| Crystal | System | Functional | Remark | Infrared intensity per cell for polarization perpendicular to the surface [km/mol] |
|---|---|---|---|---|
| Si(100)-(2×1), with one NH2 and one H on each dimer, and every NH2 on the same side of the row | band of the symmetric N-H stretch of weakly hydrogen-bonded NH2 bonded to Si (one mode per cell) at the reacting site after the step N-H* + SiMe3(NMe2) → N-SiMe3* + HNMe2, 1.2 nm² cell | GGA-PBEsol | not checked against measurements; the product may have lower forms | 7.3 |
| amorphous SiO2 with 4.1 OH per nm² | band of the symmetric C-H stretch of CH3 bonded to Si (3 modes per cell) at the reacting site after the step O-H* + SiMe3Cl → O-SiMe3* + HCl, 1.5 nm² cell | GGA-PBEsol | not checked against measurements; one small patch, and a learned potential made the glass; the product may have lower forms | 1.3 |